{"compound": "4H-SiC", "space_group": "P63mc", "system": "Al on Si's site next to vanadium (V, which isn't a vacancy) on Si's site, 4H polytype, charge -1, spin 1/2, on the hexagonal site of Si and the quasi-cubic site of Si, about Cs symmetry, nucleus: V with 4 C at 1.92 to 1.98 Å, part of the defect and with the most spin", "method": "PBEsol on HSE06 geometries", "remark": "not checked against measurements", "vanadium-51 quadrupolar coupling C_Q [MHz]": -4.73}